First-principles data

orthorhombic Sr5P2O2 in No. 57 by DFT-r2SCAN => formation energy per atom -1.99 eV per atom
orthorhombic Hf3MoN6 in No. 33 by DFT-r2SCAN => formation energy per atom -1.33 eV per atom